| Compound | Symmetry | Case | Method | Remark | Result |
|---|---|---|---|---|---|
| the reaction Ru(C2H5)Cp(CO)2* → Ru(C2H4)Cp(CO)2* + H* on Ru(10-15) precovered with 4.1 C2H5 per nm² | - | 1.69 nm² cell | harmonic transition-state theory on rev-vdW-DF2 | this method missed its lab check on clean surfaces' barriers; any barrier to entering the layer is left out; may be too fast, as any rise to the separated fragments isn't counted | log10 of the reaction probability per collision from the gas (300 °C, if the layer doesn't block it) 0.0 |
| monoclinic gallium(III) oxide | - | carbon–vacancy defect pair (CO–VO), 3-fold Ga-coordinated O site (mean distance 1.91 Å) and 4-fold Ga-coordinated O site (mean distance 2.01 Å), total magnetic moment 0 μB for q = +2 and 1 μB for q = +1, metastable configuration for q = +2 | HISS | one charge is never the lowest (negative U); the host also self-traps holes; such barriers missed their lab check, and real ones can be far lower | classical capture barrier from the configuration-coordinate curves (hole capture at charge +1) 0.51 eV; Marcus capture barrier (hole capture at charge +1) 0.47 eV |
| [Cd(C<sub>2</sub>H<sub>7</sub>O<sub>7</sub>P<sub>2</sub>)(H<sub>2</sub>O)<sub>4</sub>]+ in aqueous media | - | octahedral, singlet, ligand bound by 1 alcohol OH and 1 phosphoryl O, protonated at coordinated alcohol O and phosphoryl O ×3; ligand, in any protonation state: 1-hydroxyethane-1,1-diphosphonate | ωB97M-V/SMD//B3LYP-D4 with no outer waters | - | HOMO energy -10.220 eV; LUMO energy (may be a diffuse state) 0.305 eV; continuum solvation energy -435.3 kJ/mol; dipole moment (about the center of mass) 24.61 D |
| gaseous YCl3(OMe2) | - | name: trichloro(dimethyl ether)yttrium | binary-encounter-Bethe (BEB) theory on G0W0 levels//ωB97X-D3(BJ) | not checked against measurements | total electron-impact ionization cross section at 12 eV 0.488 Å²; total electron-impact ionization cross section at 15 eV 3.61 Å²; total electron-impact ionization cross section at 20 eV 8.66 Å²; total electron-impact ionization cross section at 30 eV 15.6 Å²; total electron-impact ionization cross section at 50 eV 21.2 Å²; total electron-impact ionization cross section at 70 eV 22.2 Å² |
| zinc-blende GaAs | F-43m | vanadium (V, which isn't a vacancy) on Ga's site, charge -1, spin 3/2, about C3v symmetry, nucleus: As with 4 Ga at 2.44 to 2.45 Å, 6.08 Å from the atom with the most spin, mean of 3 alike | DD-PBE0 on HSE06 geometries | the isotropic part lacks core polarization | isotropic ⁷⁵As hyperfine coupling a 15.5 MHz; axial ⁷⁵As hyperfine coupling b (A∥ = a + 2b) -0.25 MHz |
| bare (110)-oriented RuAl surface | - | ordered monolayer of the amine C4H11N (R-NH2 → RNH2*, R = butyl), molecular coverage 3.99 nm⁻², 1 per periodic cell | optB88-vdW on rev-vdW-DF2 geometries | not checked against measurements; r2SCAN+rVV10's magnetism here may be an artefact | reaction energy per molecule (from the uncoated surface and the gas, negative if favourable) -1.39 eV |
| reaction CHCHCHCHCCH* + O* → CHCHCCHCCH* + OH* on the Ir(100) surface | - | - | RPBE//rev-vdW-DF2 | not checked against measurements | reaction energy (each species adsorbed separately) -0.08 eV |
| amorphous InGaZnO_x (In/Ga/Zn molar ratio 1/3/2) | - | 13 O atoms (those within 4 Å of the defect) at interstitial H (charge -1; as H on metal; nearest metals Ga at 1.6 Å, Zn at 1.8 Å, Ga at 3.1 Å, In at 3.2 Å and Ga at 3.3 Å) | r2SCAN meta-GGA | not checked against measurements; a learned potential made the glass; usually not the lowest form at this charge; without the cell's charged background, about 0.2 eV higher per unit of positive charge | mean initial-state O 1s binding-energy shift (relative to the same atoms without the defect) -0.06 eV |
| α-cristobalite SiO<sub>2</sub>(101) slab with 4.9 single Si–OH groups per square nanometer of surface | - | reaction O-AlEt(OH)* + H2O → O-Al(OH)2* + C2H6 (co-reactant's ligand exchange; following O-H* + AlEt3 → O-AlEt2* + C2H6 and then O-AlEt2* + H2O → O-AlEt(OH)* + C2H6; the grafted Al is bonded to one O and one OH of the surface), A<sub>cell</sub> = 1.63 nm² | transition-state theory on RPBE//r2SCAN+rVV10 | r2SCAN+rVV10 missed its lab check on barriers | log10 of the rate constant of crossing the barrier in s⁻¹ (from the adsorbed state, 400 °C) 2.7 |
| the reaction Mo(C6H6)(CO)3* → Mo(CO)3* + C6H6* on Mo(110) precovered with 9.1 NH per nm² | - | 1.75 nm² cell | optB88-vdW//rev-vdW-DF2 | the same calculation in rev-vdW-DF2 missed its lab check on clean surfaces' barriers; counts from the reactant's rearranged layer; the top may be too high, as its layer is in a higher form than the reactant's; only an estimate, as no saddle converged | energy of the transition state relative to the gas-phase reactant -1.42 eV |
| CHOH adsorbed on Rh(111) precovered with 1.9 acac per nm² | - | 1.57 nm² cell, acac: acetylacetonate | optB88-vdW//rev-vdW-DF2 | the same calculation in rev-vdW-DF2 missed its lab check on clean surfaces | formation energy (against CH4(g), H2O(g) and H2(g)) 1.07 eV |
| amorphous hydrogenated silicon with 10 at.% hydrogen content (simulated as H<sub>12</sub>Si<sub>108</sub>) | - | reaction Si-Si + HBr → Si-Br + H-Si of one molecule with one Si-Si bond, one site selected for a low TS, d(Si–Si) = 2.43 Å, neighbors: 4 Si (attacked atom), 4 Si (leaving atom), angles to the bond at the leaving atom = 94°, 104°, 126° | r2SCAN on r2SCAN+rVV10 geometries | barely checked against measurements; a learned potential made the glass; probably about 0.2 eV too low, to judge by coupled cluster on molecules | activation barrier (from the molecule's lowest state beside the bond) 0.37 eV |
| bare (110)-oriented NiAl surface | - | ordered monolayer of the phosphonic acid C11H26NO3P (R-PO(OH)2 → RPO3H* + ½ H2, R = 11-aminoundecyl), molecular coverage 3.46 nm⁻², 2 per periodic cell | rev-vdW-DF2 | this kind of calculation missed its lab check; such changes were mostly too negative | change in work function on coating -1.86 eV |
| 2H-aluminum nitride | - | hafnium–vacancy defect pair (HfAl–VAl), charge +1, spin 3/2, about Cs symmetry, nucleus: Al with 4 N at 1.85 to 1.89 Å, 3.82 Å from the atom with the most spin, mean of 2 alike | r2SCAN on HSE06 geometries | the ground state is unsure | quadrupole coupling eQVzz/h of ²⁷Al -5.63 MHz; net spin on the atom (in its Voronoi cell) -0.002 electrons |
| Si(100)-2×1 with the dangling bond of every dimer atom saturated by one H | - | etch step (*Si)2(*SiH)SiH + H2O2(g) → (*Si)(*SiH)SiH(OH) + *Si(OH) (H2O2 breaking the Si-Si back bond; biaxially strained by +2%), A<sub>cell</sub> = 1.23 nm² | RPBE//r2SCAN+rVV10 | not checked against measurements | reaction energy (from the separated reactants to the product) -3.35 eV |
| the reaction Hf(NH2)(Cp)* → Hf(NH2)* + (Cp)* on Hf/N-terminated HfN(100) | - | - | harmonic transition-state theory on optB88-vdW//rev-vdW-DF2 | the same calculation in rev-vdW-DF2 missed its lab check on barriers; the saddle has no imaginary mode on a rigid slab; close to its periodic image, so may depend on the cell's size; DFT didn't follow the whole path | log10 of the forward rate constant in s⁻¹ (200 °C) -4.7; log10 of the forward rate constant in s⁻¹ (300 °C) -1.6; log10 of the forward rate constant in s⁻¹ (400 °C) 0.6; log10 of the backward rate constant in s⁻¹ (300 °C, per site at unit coverages) 7.9 |